compound	symmetry	system	theory	computed bandgap energy [eV]	experiment
chalcopyrite ZnGeAs2	I-42d	+0.8% uniaxial strain along [100]	HSE06	0.99	unstrained ZnGeAs2 (I-42d): band gap = 1.15 eV
PbGa8	I4/mmm, tetragonal	-	LDA	0.00	-
Co2Ni2AgAl5	P2/m	-	LDA	0.00	-
Al2Se3S2	Cm, monoclinic	under uniaxial strain of +2% in the [010] direction	HSE06	2.76	-
C6H6BIO2	P-1, triclinic	-	DD-r2SCANH	5.99	-
VGe2 (vanadium digermanide)	Fddd, orthorhombic	-	AM05	0.00	-
CsGeO6Cl	P312, trigonal	uniaxial [11-20] strain of +1.6%, laterally clamped	HSE06	4.06	-
Ni2PtPdSi4	P1, triclinic	P1-ordered, unlike-pair fraction 33%	BEEF-vdW	0.00	-
Cu3NiTi8	P4/mmm, tetragonal	-	HISS	0.00	-
MgHg2STe2	I-4m2, tetragonal	-	HSE12	1.32	-
AgSrCl6	R-3m, rhombohedral	-	v2-sregTM	0.00	-
AlGaPAs	Pmm2, orthorhombic	-	HSE06	1.91	-